{"compound": "gaseous SnF3(NCMe)", "system": "name: (acetonitrile)trifluorotin", "method": "ωB97M-V//ωB97X-D3(BJ)", "remark": "not checked against measurements", "IE_ad [eV]": 7.38}
{"compound": "gaseous W(O)H(OiPr)", "system": "name: hydrido(isopropoxo)oxotungsten", "method": "ωB97M-V//ωB97X-D3(BJ)", "remark": "not checked against measurements", "IE_ad [eV]": 7.63}
{"compound": "gaseous AsH2Br", "system": "name: bromoarsine", "method": "r2SCAN-D4//ωB97X-D3(BJ)", "remark": "not checked against measurements", "IE_ad [eV]": 9.55, "adiabatic EA [eV]": 1.21, "VDE (anion) [eV]": 2.36}
{"compound": "gaseous Al(OtBu)", "system": "name: (tert-butoxo)aluminium", "method": "ωB97M-V//ωB97X-D3(BJ)", "remark": "not checked against measurements", "IE_ad [eV]": 8.60}